formula  symmetry  theory  result
Hg3Cd3Sb2Br6  P-3m1  r²SCAN+rVV10  EFG Vzz (Sb) -2.41 ×10²¹ V/m²; quadrupole asymmetry parameter for antimony 0.00; magnitude of the Sb quadrupole coupling constant 31.6 MHz; maximum antimony nuclear quadrupole resonance (NQR) frequency 9.49 MHz; EFG Vzz (Br) 19.1 ×10²¹ V/m²; quadrupole asymmetry parameter for bromine 0.89
Ca2PdSnO6  P21/c  r²SCAN shifted to the HSE06 gap  principal refractive index at 589 nm (18° from a) 2.57; principal refractive index at 589 nm (axis inclined 17° to c) 2.59; b-axis refractive index at 589 nm 2.60
Sr3SbP  P21/c  r²SCAN+rVV10 shifted to the HSE06 gap  b-axis refractive index at 589 nm 3.69; principal refractive index at 589 nm (axis inclined 24° to c) 3.76; principal refractive index at 589 nm (15° from a) 4.12
Hf3Se  Cmcm  r2SCAN  average interband dielectric loss factor ε″ over the 800–2500 nm band 31
V12IrSi3  Pmmm  r2SCAN  Re εr at 633 nm wavelength -4.8; Im(ε) at 633 nm 31
Sr2Sc2Bi2As  I4/mmm  r²SCAN+rVV10  nearest-neighbour Sc–As distance 2.52 angstrom; nearest-neighbour Sr–As distance 2.99 angstrom; nearest-neighbour Sc–Bi distance 3.30 angstrom
CuCrO2  R-3m  r²SCAN+U  mh (∥ ab) 2.4 m0; mh* (∥ c) 15 m0
Ni(BF4)2  C2/c  r²SCAN+U+rVV10  magnetic moment per atom 0.18 μB/atom
Li3Mg4Cu  P4/mmm  r2SCAN  product of resistivity and electron mean free path along the least favourable axis 13.3 ×10⁻¹⁶ Ω m²
Sc4HfNi5  P4/mmm  r2SCAN  formation energy from the elements -0.46 eV atom⁻¹
Ag5Zn  R-3c  r2SCAN  400–700 nm absorption cross section per volume of a sphere in water in the small-particle limit 26 μm²/μm³; 700–1350 nm absorption cross section per volume of a sphere in water in the small-particle limit 1.3 μm²/μm³
BaAu3In2  Cmcm  r2SCAN  ⟨q_Bader⟩(Ba) 1.38 e; ⟨q_Bader⟩(Au) -0.84 e; ⟨q_Bader⟩(In) 0.56 e
ZrNbBi  I4/mmm  r2SCAN  orbital-resolved DOS at EF for Zr 4d (eV⁻¹ per Zr atom) 0.77; orbital-resolved DOS at EF for Nb 4d (eV⁻¹ per Nb atom) 0.60; orbital-resolved DOS at EF for Bi 6s (eV⁻¹ per Bi atom) 0.010; orbital-resolved DOS at EF for Bi 6p (eV⁻¹ per Bi atom) 0.10
RbLiTlBi  R3m  HSE06  computed VBM–CBM gap 0.46 eV
CoSeO3·H2O  P21/c  HSE06  computed VBM–CBM gap 4.65 eV
Ba2IrPtN  P4/mmm  r²SCAN+rVV10  ⟨q_Bader⟩(Ba) 1.32 e; ⟨q_Bader⟩(Ir) -0.10 e; ⟨q_Bader⟩(Pt) -1.27 e; ⟨q_Bader⟩(N) -1.27 e